First-principles data

According to DD-PBE0 on HSE06 geometries, Fe<sub>Ti</sub> in rutile titanium(IV) oxide (P4<sub>2</sub>/mnm) (charge state +2, S = 2, approximately Cs symmetry) has a net spin on all the Fe atoms of 2.35 electrons, a net spin on all the O atoms of 1.71 electrons and a net spin on all the Ti atoms of -0.06 electrons. According to DFT-PBEsol, LaNiSi (I4<sub>1</sub>md) (cell and coordinates from the r²SCAN meta-GGA) has a product ρλ of resistivity and mean free path (constant mean free path, along a) of 17.8 ×10⁻¹⁶ Ω m², a product ρλ of resistivity and mean free path (constant mean free path, along c) of 33.8 ×10⁻¹⁶ Ω m² and a product ρλ of resistivity and mean free path (constant mean free path, from the conductivity's mean over directions) of 21.1 ×10⁻¹⁶ Ω m². According to HSE06 on r2SCAN+rVV10 geometries, Pca2₁ ZrO<sub>2</sub> with 3.12% Sr on cation sites, compensated by vacancies on 1.56% of O sites (0% biaxially strained (111) film, disorder represented by a single Zr<sub>31</sub>SrO<sub>63</sub> SQS, concerted polarization flip along the tetragonal pathway) has a calculated band gap (at the transition state) of 5.30 eV. At the rev-vdW-DF2 level, HCOO adsorbed on Ru(0001) (A = 1.02 nm²) shows a work function (1.0 per nm²) of 4.96 eV, a mean Bader charge per adsorbate (1.0 per nm²) of -0.59 e, a work function (4.9 per nm²) of 4.06 eV, a mean Bader charge per adsorbate (4.9 per nm²) of -0.56 e, a work function (5.9 per nm²) of 3.91 eV and a mean Bader charge per adsorbate (5.9 per nm²) of -0.55 e. According to DFT-PBEsol, the (101)[010] symmetric tilt grain boundary in θ-CuAl2 (remark: not checked against measurements; a lower structure may exist; sensitive to the k-points) has a grain boundary energy of 0.285 J/m². At the HSE06-D3(BJ)//r2SCAN+rVV10 with a ωB97M-V cluster correction level, the etch step (*N)3Si(NH2) + HF(g) → (*N)3SiF + NH3(g) (HF replacing NH2, with a neighbouring group of the surface as the proton's relay) on NH<sub>2</sub>/NH-terminated β-Si<sub>3</sub>N<sub>4</sub>(10-10) (4.5 NH<sub>2</sub>/nm², 4.5 NH/nm²) (in-plane cell area of 1.32 nm²) (remark: r2SCAN+rVV10 missed its lab check on barriers; a higher saddle may lie on the way; the saddle covers only part of the step) shows an activation barrier (from the adsorbed state) of 0.61 eV, a transition-state energy (relative to the separated reactants) of -0.16 eV and a reverse barrier (from the adsorbed products) of 1.29 eV. At the rev-vdW-DF2 level, the step Al(CH<sub>3</sub>)(ad) + H(ad) → Al(ad) + CH<sub>4</sub>(ad) on the Al termination of RuAl(100) shows a Al-C distance in the transition state (breaking bond) of 2.33 Å, a C-H distance in the transition state (forming bond) of 1.48 Å, a magnitude of the transition state's imaginary frequency (rigid slab) of 1442 cm-1, a net Bader charge on the adsorbate in the transition state of -0.58 e and a zero-point correction to the forward barrier of -0.02 eV. At the PBEsol on r2SCAN+rVV10 geometries level, an unsupported (0001) nanosheet of 3 cation layers taken from the wurtzite polymorph of GaN (P6_3mc) (2×2 cell, adsorbates: OH⁻ (positive face) and H⁺ (negative face), coverage 3 per 35 Å² on each face) (remark: not checked against measurements) shows a surface energy (mean of both faces, relative to the crystal and free H2O at 0 K) of 0.19 J/m2 and an energy relative to the bulk wurtzite (P63mc) phase and free H2O at 0 K of 70.8 meV per cation.